BaSiCl$_6$ (Fm$\bar{3}$m, #225) by PET-MAD-S 1.6 (machine-learned potential) -> shear modulus (Hill average) 8.52 GPa, Young's modulus (Hill average) 22.99 GPa, elastic constant C11 63.31 GPa, elastic constant C12 6.46 GPa, elastic constant C44 2.61 GPa, Poisson's ratio (Hill average) 0.349
Ga$_4$Sb$_3$N (Pm$\bar{3}$m, #221) by PET-OMat-S (machine-learned potential) -> shear modulus (Hill average) 12.06 GPa, Young's modulus (Hill average) 33.51 GPa, elastic constant C11 116.0 GPa, elastic constant C12 17.29 GPa, elastic constant C44 1.97 GPa, Poisson's ratio (Hill average) 0.389